Na₂SrSnSe₄ (No. 42) by G0W0@r2SCAN -> calculated excess of the least direct gap over the band gap by G0W0, before the exciton 0.35 eV
Sc2Ge2O7 (Fd-3m) by G0W0@r2SCAN -> calculated excess of the least direct gap over the band gap by G0W0, before the exciton 0.11 eV
ZnBe(SeCN)₄ (No. 4) by G0W0@r2SCAN -> calculated excess of the least direct gap over the band gap by G0W0, before the exciton 0.07 eV
CsAu(OH)2 (P1) by G0W0@r2SCAN -> calculated excess of the least direct gap over the band gap by G0W0, before the exciton 0.27 eV